Computed values

harmonic phonons in HSE06 (as a correction to r2SCAN's) predicts that Cu3VTe3Se in R3m, no. 160 has a one-dimensional root-mean-square displacement of tellurium at 298 K (HSE06) of 0.1117 Å and an average vibrational frequency of Te (HSE06) of 119 cm-1.